First-principles data

The recoil ejection of HfF from the surface of initially bare monoclinic HfO2(-111), then modified (O replaced by 2 F: 0.8 per nm²) (kick along the outward normal to the group HfF as a whole with ligands that it shared with its neighbours, which has 5 Hf-O, 1 Hf-F and 1 F-Hf bonds to the surface and whose Hf lies 1.23 Å below the highest atom, 1.31 nm² cell at 0 K, one trajectory after a recoil of 19.28 eV) was studied in r²SCAN molecular dynamics (remark: may be off, as the trajectory didn't conserve energy well), where its magnetic moment enclosed by the atom-centred spheres of the HfF at a simulation time of 13.57 fs equals 0.00 Bohr magnetons, its magnetic moment enclosed by the atom-centred spheres of the HfF at a simulation time of 24.88 fs equals 0.00 Bohr magnetons, its magnetic moment enclosed by the atom-centred spheres of the HfF at a simulation time of 39.9 fs equals 0.00 Bohr magnetons, its magnetic moment enclosed by the atom-centred spheres of the HfF at a simulation time of 56.87 fs equals 0.00 Bohr magnetons, its magnetic moment enclosed by the atom-centred spheres of the HfF at a simulation time of 79.72 fs equals 0.00 Bohr magnetons and its magnetic moment enclosed by the atom-centred spheres of the HfF at a simulation time of 109.13 fs equals 0.00 Bohr magnetons.